Simulation summary

Q: What does DFT-r2SCAN give for rock salt CsF [#225]?
A: The calculated smallest valence-to-conduction band gap at the same k-point is 6.202 eV.

Task: estimate the r2SCAN+D4 result for Ga6AlPSb6 [#44].
Answer: calculated smallest valence-to-conduction band gap at the same k-point 0.645 eV

Q: What does HSE06+D3 give for ScSiS3 [#148] (on the lattice of ScSiSe3)?
A: The calculated smallest valence-to-conduction band gap at the same k-point is 2.288 eV.

Task: estimate the PBE0@PBE result for ZrPtS4 [P2/m] (-1% biaxial strain in the (100) plane).
Answer: calculated smallest valence-to-conduction band gap at the same k-point 2.463 eV

Task: estimate the DD-r2SCANH result for 3R-MoS2 [R3m].
Answer: calculated smallest valence-to-conduction band gap at the same k-point 2.300 eV

Task: estimate the B3PW91 result for Li2BaSiO4 [#121] (+2% biaxial strain in the (100) plane, other dimensions held).
Answer: calculated smallest valence-to-conduction band gap at the same k-point 6.620 eV and optical transition energy (median) 12.79 eV

Q: What does DD-r2SCANH give for Ca2GaNbO6 [I4/m] (on the lattice of Sr2GaNbO6)?
A: The calculated smallest valence-to-conduction band gap at the same k-point is 5.823 eV.

Task: estimate the DFT-HSE06 result for Sc4InY2N7 [R-3m] (at 4.5 GPa).
Answer: calculated smallest valence-to-conduction band gap at the same k-point 1.979 eV